[r2SCAN] orthorhombic O12Sc2W3 (No. 60): calculated density = 4.43 g/cm³, decomposition energy ΔE_d (compound minus competing phases) = -8 meV/atom, cohesive energy per atom = 6.68 eV per atom; vs measured: density 4440 kg/m³
[the Bethe-Salpeter equation (on r2SCAN's bands)] tetragonal AcKS2 (No. 123): BSE binding energy of the lowest singlet exciton = 0.270 eV, ΔE_ST = 16.2 meV, lowest bright exciton oscillator strength for optimally polarised light = 1.0 per nm³, total oscillator strength per unit volume of the lowest-energy bright exciton = 0.66 per nm³, energy of the first non-dark singlet exciton relative to the lowest singlet = 0.000 meV, splitting between the lowest singlet and the lowest bright exciton = 0.000 meV
[r2SCAN] tetragonal Al3In4P7 (No. 119): calculated density = 3.85 g/cm³, decomposition energy ΔE_d (compound minus competing phases) = 15 meV/atom, cohesive energy per atom = 3.67 eV per atom
[r2SCAN] Ta3C2 (P-3m1): calculated density = 14.75 g/cm³, decomposition energy ΔE_d (compound minus competing phases) = 24 meV/atom, cohesive energy per atom = 8.51 eV per atom, total density of states (TDOS) at E_F = 0.27 per eV per atom
[HSE06] cubic As4K6Mg3S16 (No. 220): calculated band-gap energy = 3.14 eV
[HSE06] monoclinic AsS3Sb (No. 4): calculated minimum direct band gap = 2.29 eV, calculated energy gap including spin-orbit interaction = 2.28 eV; vs measured: AsS3Sb (amorphous): optical gap 1.87 eV (film, 298 K, indirect allowed Tauc fit, after 532 nm laser illumination, optical transmission)
[r2SCAN with the gap of HSE06, with independent particles] triclinic Ba2Nb9O32Ta5W (No. 1), gap: HSE06, wavelength: 248, period: 100, width: 30, height: 150: optical constant n of the film at a wavelength of 248 nm = 3.01, imaginary part of the film's refractive index at 248 nm = 0.56
[r2SCAN] orthorhombic Al4Cu (No. 65): current spin polarisation (positive for majority spin) = 0.00 %, lowest intraband plasma frequency over all polarization directions = 7.59 eV, highest Drude plasma frequency along any direction = 8.79 eV, ρ × λ = 8.1 10⁻¹⁶ Ω m², ρ × λ (best axis) = 7.4 10⁻¹⁶ Ω m², ρ_0λ along the worst transport axis = 9.6 10⁻¹⁶ Ω m²
[r2SCAN+rVV10] trigonal CuP3Si2 (No. 144): total magnetic moment per atom = 0.00 μ_B/atom
[r2SCAN] tetragonal S4Sc3 (No. 139): calculated density = 3.17 g/cm³, decomposition energy ΔE_d (compound minus competing phases) = 49 meV/atom, cohesive energy per atom = 5.57 eV per atom, total density of states (TDOS) at E_F = 0.26 per eV per atom
[r2SCAN+rVV10] K3C4S (P-3m1): formation energy = -0.45 eV per atom
[r2SCAN] delafossite AgScO2 (R-3m): calculated density = 5.57 g/cm³, decomposition energy ΔE_d (compound minus competing phases) = -32 meV/atom, cohesive energy per atom = 5.64 eV per atom
[derived from AMSET without the carriers' screening of phonons (r2SCAN's bands fitted to HSE06's, with spin-orbit coupling), and from the phonons' Boltzmann equation (r2SCAN)] trigonal MgN2Zn2 (No. 164): figure of merit zT at 600 K and optimal electron doping, with κ_l scaled from its 300 K value = 0.090
[r2SCAN] rhombohedral BMgPd3 (No. 167): atomic volume = 14.2 A^3/atom
[r2SCAN] Rb4SnO4 (P212121): formation energy = -1.60 eV per atom
[AMSET without the carriers' screening of phonons (r2SCAN's bands fitted to HSE06's, with spin-orbit coupling)] inverse perovskite NSbSr3, temperature: 600, bands: hse06, carriers: holes, doping: 19: p-type Seebeck coefficient S (10¹⁹ cm⁻³, 600 K, AMSET) = 281 μV K⁻¹, (S²σ)_max for hole doping (AMSET, T = 600 K) = 4.6 μW/(cm K²), maximum p-type power factor along the best axis at 600 K from AMSET = 4.6 μW/(cm K²), ratio of the maximum p-type power factor along the best axis to the worst-axis power factor at the same carrier concentration (AMSET, 600 K) = 1.0, ZT_max (p-type, T = 600 K, κ_ph assumed) = 0.21
[r2SCAN] orthorhombic GdLuO3 (No. 32): calculated density = 8.53 g/cm³, decomposition energy ΔE_d (compound minus competing phases) = 9 meV/atom, cohesive energy per atom = 7.16 eV per atom
[r2SCAN] monoclinic S3Sc2(40-1) slab (No. 12) (remark: perhaps lowered by a distortion): surface energy per unit area = 0.40 J/m2
[vdW-DF3-opt2] monoclinic Mo2O8Sn (No. 12): calculated band-gap energy = 2.52 eV
[r2SCAN] rhombohedral S2TlY (No. 166): ε_elec from r2SCAN = 6.50
[r2SCANh] monoclinic AgAuK2S2 (No. 12): formation energy = -0.86 eV per atom
[r2SCAN] K3Ba4AgHf4Ta4O24 (P-43m): B_0 = 187 GPa
[HSE06 with spin-orbit coupling where it matters, averaged at 300 K, over all directions] monoclinic Be2HgTe4Zn (No. 7): average hole effective mass (HSE06) = 0.41 m_e
[the Bethe-Salpeter equation for an X-ray absorption spectrum (on r2SCAN's bands)] NOF3 (P63mc): BSE absorption cross-section at the first F K-edge peak = 4.45 Mb